First-principles data

crystal, space group, system, method, remark, result
Al11NbTi4, "P4mm, no. 99", "Hf dopant on a Nb site, 1 in 4", SevenNet-0 (machine-learned potential), -, ΔE_sub 0.2 eV
Ga9ZnMg2, "P4/mmm, no. 123", -, PBEsol, -, length of lattice vector a 4.121 Å; c-axis lattice parameter 12.33 Å
SnCd2S4, "I-4, no. 82", -, HSE06, -, enthalpy of formation -0.6 eV atom⁻¹
cubic perovskite TiSrO3, -, "Zr dopant on a Sr site, 12.5% Zr", r2SCAN, "doubtful: the cells may differ in a second way, such as a distortion that only some of them made, so their differences needn't come from the stated change", length of lattice vector a 3.895 Å; average of the 12 shortest interatomic distances from the doping site 2.634 Å; relative change in volume per atom -0.882 %
CsTlCu2Cl4, I222, "(100) surface, 18.4 Å film", SG4, -, ionization potential (IP) 5.1 eV
ZnPd6Zr, "P4/mmm, no. 123", "neutral interstitial O atom, 32-atom cell", r2SCAN, -, largest displacement of a host atom 0.203 Å
rocksalt HfC, -, -, r²SCAN+D3(BJ), -, DOS near EF (about ±0.4 eV) 0.122 states/eV per atom
GaInAg2Y4, "R-3m, no. 166", "(11-20)-oriented surface, 12.8 Å film", HSE06, -, work function Φ 3.6 eV